Formula & Space group & System & Functional & Result \\
\hline
ZrPdAuIn & F$\bar{4}$3m & (111) biaxial strain, ε = -1% & MACE-MPA-0 (machine-learned potential) & ΔE vs. the undeformed cell 2.392 meV per atom; direction-averaged in-plane stress σ$_{ip}$ (positive for tension) -2.040 GPa \\
Zr$_{6}$CuGa$_{2}$ & P$\bar{6}$2m & - & MACE-MPA-0 (machine-learned potential) & formation energy per atom -0.34 eV/atom \\
MgCd$_{3}$Te$_{4}$ & R3m & - & DFT (PBEsol) & cell volume per atom 34.0 Å^3/atom \\
Cd$_{4}$Te$_{3}$Se & P$\bar{4}$3m & (001) biaxial strain, ε = +0.8% & PBEsol+D3 & calculated minimum direct band gap 0.419 eV \\
GaSb$_{3}$S$_{3}$Te$_{3}$ & Pm & uniaxial strain ∥ [010]: -1.5%, transverse dimensions constant & rev-vdW-DF2 & reflectivity R(λ = 589 nm) 60.25 %; real part of the complex refractive index at 589 nm 4.428; imaginary refractive index (589 nm) 3.885; real part of the complex refractive index at 193 nm 1.347; imaginary refractive index (193 nm) 1.714 \\
Fe$_{3}$Ge$_{5}$Se$_{2}$Te$_{6}$ & Cm & - & PBEsol+DMFT & largest paramagnetic-state d-shell local moment at long times 1.855 Bohr magnetons; maximum instantaneous local moment of a d shell 2.322 Bohr magnetons; ratio of the quasiparticle effective mass to the band mass 2.688 \\
Mo3Al2C & P4132 & -1.5% biaxial strain in the (110) plane & DFT (PBEsol) & cell volume per atom 13.0 Å^3/atom \\
Ta$_{2}$MnCuPt$_{12}$ & I4/mmm & (001) biaxial strain, ε = +1% & SCAN+rVV10 & density of states N(E) averaged over approximately E$_{F}$ ± 0.4 eV 0.563 states/eV per atom; spin polarization near E$_{F}$ 4.93 %; largest single-site spin moment (m$_{max}$) 4.181 Bohr magnetons \\
Os2Ni9As & P4/mmm & - & DFT (PBEsol) & density 12.10 g cm⁻³; mean nearest-neighbour distance 2.507 angstrom; cell length a 3.546 angstrom; c lattice constant 10.73 angstrom; average distance from the Os site to its 12 nearest neighbors 2.513 angstrom \\
Sc$_{2}$InSe & R$\bar{3}$m & - & PET-OMat-S (machine-learned potential) & cell volume per atom 22.7 Å^3/atom \\
LiAlO$_{2}$ & P6$_{3}$/mmc & - & GLLB-SC & directionally averaged hole effective mass (harmonic mean) 1.360 m_e \\
TaSn$_{2}$PtTe$_{8}$ & P3m1 & - & rev-vdW-DF2 & cell volume per atom 28.9 Å^3/atom \\